1. amorphous-phase InGaZnO4, Zn atom (bonded to 4 O; 3.61 Å from the defect) at an O vacancy holding two H (charge 0; as two H on metals; the missing O was bonded to 1 Ga and 2 Zn; nearest metals Zn at 1.5 Å, Zn at 2.7 Å, Zn at 2.8 Å, Zn at 3.5 Å and Ga at 3.5 Å): HSE06 on r²SCAN geometries (remark: such values missed their lab check; a learned potential made the glass; the structure isn't a minimum in HSE06; includes a lasting rearrangement of the glass) nuclear quadrupole coupling constant C_Q of ⁶⁷Zn 26.3 MHz
2. α-cristobalite SiO2(101) with 4.9 single silanols per nm², band of the symmetric C-H stretch of CH3 bonded to O (2 modes per cell) at the reacting site after the step O-H* + Si(nPr)(OMe)3 → O-Si(nPr)(OMe)2* + MeOH, 1.6 nm² cell: r²SCAN+rVV10 (remark: such values missed their lab check in r2SCAN+rVV10; the product may have lower forms) intensity-weighted mean harmonic frequency 3010 cm-1, anharmonic wavenumber ν̃_anh (Morse approximation) 2881 cm-1, harmonic vibrational frequency upon H-to-D isotopic substitution 2156 cm-1